First-principles data

1. tetragonal AgK5O2Se [P4/mmm, #123], uniaxial [001] strain of +1%: MS1 theoretical smallest direct gap 2.088 eV
2. Cs2TiWN4 [I-4]: WC electron effective mass 0.44 electron masses
3. tetragonal intermetallic Pd2AgSn [P4/mmm, #123]: PBEsol+SOC density of states within about 0.2 eV of the Fermi level 0.554 states/eV per atom, mean Fermi velocity 5.123 10⁵ m/s
4. tetragonal lutetium bismuth oxide (Lu2BiO2) [I4/mmm, #139]: SOGGA density of states within about 0.2 eV of the Fermi level 0.110 states/eV per atom
5. tetragonal intermetallic Mg5NiIn [P4/mmm, #123]: HSE density of states within about 0.2 eV of the Fermi level 0.294 states/eV per atom
6. orthorhombic intermetallic RhAuCu4 [Pmmm, #47], under biaxial strain of -3% in the (001) plane: PET-OMAD-S (machine-learned potential) volume 12 Å³ per atom
7. Lu2Cr2C3 [C2/m], -0.8% biaxial strain in the (100) plane: PET-MAD-S 1.6 (machine-learned potential) volume 12 Å³ per atom
8. tetragonal TaAlN2O [P4mm, #99], P = 10 GPa: GGA-PBEsol elastic Debye temperature 433.9 K
9. orthorhombic Ta3N5, uniaxial [001] strain of +1.5%: r²SCAN electron effective mass 0.44 electron masses
10. AuPF6 [F-43m]: optB86b-vdW (remark: doubtful: it includes the strain energy of another functional's geometry) energy relative to the Fm-3m structure -46.41 meV/atom
11. KGaSiS4 [C2]: rSCAN (remark: doubtful: it includes the strain energy of another functional's geometry) energy relative to the I-4 order with 100% unlike pairs 31.78 meV/atom
12. tetragonal intermetallic Nb4Cu3 [I4/mmm, #139]: r²SCAN volume 15 Å³ per atom
13. trigonal ruthenium iridium oxide (Ru2IrO6) [P-3m1, #164]: SevenNet-l3i5 (machine-learned potential) bulk modulus 273 GPa
14. orthorhombic intermetallic Fe2Co3MnNi2 [Cmmm, #65]: HSE (remark: not the ground state) theoretical band gap 0.0 eV
15. C3Te2 [Cmce], at 8 GPa: rev-vdW-DF2 volume 16 Å³ per atom
16. orthorhombic intermetallic Pd6AgAl2 [Fmmm, #69]: GGA-PBEsol density of states within about 0.2 eV of the Fermi level 0.354 states/eV per atom
17. WIr2Co [Amm2]: GGA-PBEsol volume 13 Å³ per atom
18. monoclinic cadmium zinc mercury oxide (Cd3ZnHg2O6) [C2/m, #12], 33% unlike-species pairs, C2/m ordering: GGA-PBEsol theoretical band gap 0.5 eV
19. triclinic C7H8O2Te [P-1, #2], P = 1 GPa: HISS+SOC electron effective mass 1.81 electron masses
20. hexagonal intermetallic Fe3Pb [P63/mmc, #194]: SevenNet-0 (machine-learned potential) elastic constant C44 30.93 GPa, Poisson's ratio (Hill average) 0.368, longitudinal speed of sound in a polycrystal 2.745 km/s, transverse speed of sound in a polycrystal 1.254 km/s, elastic Debye temperature 172.9 K
21. monoclinic intermetallic Fe3Pd2Ni [C2/m, #12], P = 9 GPa: AM05 density of states within about 0.2 eV of the Fermi level 0.697 states/eV per atom, spin polarisation near the Fermi level -60.11 %, largest spin moment on one atom 2.728 μB
22. tetragonal scandium hafnium arsenide (ScHfAs) [P4/nmm, #129]: GGA-PBEsol volume 19 Å³ per atom
23. trigonal BiSb5Te9 [P3m1, #156]: BEEF-vdW formation energy -0.1 eV per atom
24. Nb7C2N5 [Immm], Immm order with 43% unlike pairs: r²SCAN formation energy -1.0 eV per atom